DFT results

When Mn$_{2}$Y$_{3}$N$_{6}$ (I4/mmm) is calculated with r2SCAN, the absorptive part of the interband relative permittivity at 3 eV is 6.8 and the absorptive part of the interband relative permittivity at 5 eV is 6.5. We ran r2SCAN on SnCu$_{4}$BaP$_{2}$ (P4/mmm) and found that its absorptive part of the interband relative permittivity at 0.5 eV is 22, its absorptive part of the interband relative permittivity at 0.75 eV is 16, its absorptive part of the interband relative permittivity at 1 eV is 16, its absorptive part of the interband relative permittivity at 1.25 eV is 18, its absorptive part of the interband relative permittivity at 1.5 eV is 17 and its absorptive part of the interband relative permittivity at 2 eV is 11. We ran r2SCAN on TlAg6O8(NO3) (Fmm2) and found that its absorptive part of the interband relative permittivity at 0.5 eV is 20, its absorptive part of the interband relative permittivity at 0.75 eV is 8.4, its absorptive part of the interband relative permittivity at 1 eV is 2.8, its absorptive part of the interband relative permittivity at 1.25 eV is 1.5, its absorptive part of the interband relative permittivity at 1.5 eV is 0.88 and its absorptive part of the interband relative permittivity at 2 eV is 4.3. When GaEu (C2/m) is calculated with r2SCAN, the absorptive part of the interband relative permittivity at 3 eV is 9.7 and the absorptive part of the interband relative permittivity at 5 eV is 7.2. We ran r2SCAN on PdRh$_{4}$Nb$_{5}$ (P4/mmm) and found that its absorptive part of the interband relative permittivity at 0.5 eV is 72, its absorptive part of the interband relative permittivity at 0.75 eV is 39, its absorptive part of the interband relative permittivity at 1 eV is 30, its absorptive part of the interband relative permittivity at 1.25 eV is 27, its absorptive part of the interband relative permittivity at 1.5 eV is 29 and its absorptive part of the interband relative permittivity at 2 eV is 32. We ran r2SCAN on AgMg$_{2}$Ge (P4/mmm) and found that its absorptive part of the interband relative permittivity at 3 eV is 5.1 and its absorptive part of the interband relative permittivity at 5 eV is 3.2. We ran r2SCAN on Al$_{3}$CoZr (Pnma) and found that its absorptive part of the interband relative permittivity at 0.5 eV is 58, its absorptive part of the interband relative permittivity at 0.75 eV is 35, its absorptive part of the interband relative permittivity at 1 eV is 24, its absorptive part of the interband relative permittivity at 1.25 eV is 17, its absorptive part of the interband relative permittivity at 1.5 eV is 18 and its absorptive part of the interband relative permittivity at 2 eV is 16. When Pb$_{2}$BaSb$_{2}$ (R-3m) is calculated with r²SCAN+rVV10, the absorptive part of the interband relative permittivity at 3 eV is 24 and the absorptive part of the interband relative permittivity at 5 eV is 2.7. We ran r2SCAN on In$_{2}$Mg$_{5}$ (Ibam) and found that its absorptive part of the interband relative permittivity at 0.5 eV is 54, its absorptive part of the interband relative permittivity at 0.75 eV is 25, its absorptive part of the interband relative permittivity at 1 eV is 26, its absorptive part of the interband relative permittivity at 1.25 eV is 54, its absorptive part of the interband relative permittivity at 1.5 eV is 78 and its absorptive part of the interband relative permittivity at 2 eV is 29. We ran r2SCAN on MoTiGe (Pmmn) and found that its absorptive part of the interband relative permittivity at 0.5 eV is 64, its absorptive part of the interband relative permittivity at 0.75 eV is 48, its absorptive part of the interband relative permittivity at 1 eV is 38, its absorptive part of the interband relative permittivity at 1.25 eV is 32, its absorptive part of the interband relative permittivity at 1.5 eV is 31 and its absorptive part of the interband relative permittivity at 2 eV is 23. We ran r2SCAN on Ti$_{3}$Se$_{3}$S (P6$_{3}$/m) and found that its absorptive part of the interband relative permittivity at 0.5 eV is 37, its absorptive part of the interband relative permittivity at 0.75 eV is 30, its absorptive part of the interband relative permittivity at 1 eV is 36, its absorptive part of the interband relative permittivity at 1.25 eV is 12, its absorptive part of the interband relative permittivity at 1.5 eV is 10 and its absorptive part of the interband relative permittivity at 2 eV is 7.9. When SnZnBa (P6$_{3}$/mmc) is calculated with r2SCAN, the absorptive part of the interband relative permittivity at 0.5 eV is 7.7, the absorptive part of the interband relative permittivity at 0.75 eV is 6.8, the absorptive part of the interband relative permittivity at 1 eV is 8.7, the absorptive part of the interband relative permittivity at 1.25 eV is 24, the absorptive part of the interband relative permittivity at 1.5 eV is 25 and the absorptive part of the interband relative permittivity at 2 eV is 12. When Pd4Pt4In (I4/mmm) is calculated with r2SCAN, the absorptive part of the interband relative permittivity at 0.5 eV is 120, the absorptive part of the interband relative permittivity at 0.75 eV is 72, the absorptive part of the interband relative permittivity at 1 eV is 50, the absorptive part of the interband relative permittivity at 1.25 eV is 35, the absorptive part of the interband relative permittivity at 1.5 eV is 26 and the absorptive part of the interband relative permittivity at 2 eV is 18. We ran r2SCAN on PtRhMn$_{2}$ (I4/mmm) and found that its absorptive part of the interband relative permittivity at 3 eV is 20 and its absorptive part of the interband relative permittivity at 5 eV is 6.2. We ran r2SCAN on AgPt$_{8}$Y$_{3}$ (R3m) and found that its absorptive part of the interband relative permittivity at 3 eV is 12 and its absorptive part of the interband relative permittivity at 5 eV is 6.7. We ran r²SCAN+rVV10 on IrSnSe$_{4}$ (C2/m) and found that its absorptive part of the interband relative permittivity at 3 eV is 13 and its absorptive part of the interband relative permittivity at 5 eV is 9.0.